Calculations on the etch step (*Ge)GeH2(OH) + HF(g) → *GeH + GeH2F(OH)(g) (HF breaking the last Ge-Ge back bond) on Ge(111) with a monolayer of H (one on each outermost Ge atom) (cell area 1.25 nm²) with HSE06-D3(BJ)//r2SCAN+rVV10 (remark: r2SCAN+rVV10 missed its lab check on barriers) yield an E(TS) − E(adsorbed reactants) of 2.15 eV, a ΔETS vs. isolated reactants of 1.64 eV and an activation energy of the reverse reaction starting from the adsorbed products of 1.77 eV.
Calculations on a surface Zn atom (bonded to H and 3 O; 1.1 Å below the adsorbate-free surface's top heavy atom) beside intact adsorbed SiH4 on hydroxylated w-ZnO(0001) with a bridging OH coverage of 5.6 nm⁻² (adsorption density 0.92 nm⁻²) with r2SCAN ΔSCF on r2SCAN+rVV10 geometries (remark: its lab check passed, but had no case like this; the slab has an unscreened polarization field; the slab's own field lowers the top's lines by roughly 0.2 eV against the substrate's; its calibration, in a metal, may not carry over; at best metastable, as a reacted form is lower; a bond of the surface opens) yield a binding energy Eb of the zinc 2p3/2 level with respect to the vacuum level of the surface without adsorbates (calibrated to one measured line) of 1024.26 eV.
With r2SCAN+rVV10//rev-vdW-DF2, we obtain for cyclo[CH2CH2CHCHCH2CHCHCH]* + O* → cyclo[CCHCH2CH2CHCHCH2CH]* + OH* on Pt(111) (remark: the same calculation in rev-vdW-DF2 missed its lab check) a reaction barrier referenced to the separately adsorbed reactants of 1.68 eV.
Calculations on P at an interstitial site (P_i) in WSi2 (I4/mmm) (PH3/H2 atmosphere at 1 bar per gas, in the absence of compound formation) with r²SCAN (remark: not checked against measurements) yield a log10 of the phosphorus solubility (atoms per host atom) at 100 °C of -87.9, a log10 of the phosphorus solubility (atoms per host atom) at 400 °C of -48.3 and a log10 of the phosphorus solubility (atoms per host atom) at 800 °C of -29.8.
Calculations on vacancy-mediated migration of Os in IrAl (Pm-3m) (starting from Os_Al + V_Al, lowest-energy pair with Os moved to the Ir site) with r²SCAN (remark: not checked against measurements; the ideal crystal is unstable in this method; the host rearranges differently round the pair and the lone vacancy) yield an impurity–vacancy binding energy (positive if attractive) of 0.55 eV.
With TASK on r2SCAN geometries, we obtain for InAs (F-43m) with Mn replacing 3.12% of the In atoms (5.6×10²⁰ cm⁻³) (periodic doping, neutral charge state, lattice vectors held at pristine r2SCAN+rVV10 values, SOC off) (remark: not checked against measurements) a host-core-aligned shift of the valence band maximum (VBM) with doping of 0.056 eV, a Bloch character retained by the valence band edge of 91 %, a Mn character at the top of the valence band of 5.0 %, a difference in valence band edge energy between spin channels (minority minus majority) of -0.219 eV, a ΔEC on doping (host-core aligned) of 0.099 eV and an unfolded spectral weight of the conduction band minimum of 96 %.
With HSE, we obtain for charge-compensated Al-doped tetragonal Hf0.25Zr0.75O2 (P42/nmc) with Al on 12.5% of cation sites and vacancies on 3.12% of O sites (zero stress, one Zr21Hf7Al4O62 special quasirandom structure (SQS)) (remark: not checked against measurements; the tetragonal cell is distorted, and is tetragonal only on average) a mean high-frequency relative permittivity of 4.43.
With harmonic transition-state theory on RPBE//rev-vdW-DF2, we obtain for the reaction Rh(EtCp)(cod)* → Rh(cyclo[CH2CH2CHCHCH2CHCHCH])(EtCp)* + H* on Rh(111) precovered with 10.2 H per nm² (1.57 nm² cell, cod: 1,5-cyclooctadiene) (remark: may be too fast, as any rise to the separated fragments isn't counted; the reactant is unbound in this method, so this means little) a log10 of the forward rate constant in s⁻¹ at 200 °C of 5.7, a log10 of the forward rate constant in s⁻¹ at 300 °C of 6.9 and a log10 of the forward rate constant in s⁻¹ at 400 °C of 7.8.